Computed values

| crystal | symmetry | system | theory | near-Fermi-level density of states (DOS, window half-width ≈ 0.4 eV) [states/eV per atom] |
|---|---|---|---|---|
| CoPt3Si8 | Pmmm | - | RPBE | 0.183 |
| Hf4SSe5Te2 | No. 6 | - | DFT-PBE | 0.386 |
| Mo3ReS6Se2 | No. 8 | +1.5% shear, axes [100] and [010] | GFN1-xTB (tight binding) | 0.237 |
| AlB5N4P2 | No. 156 | - | GFN1-xTB (tight binding) | 0.162 |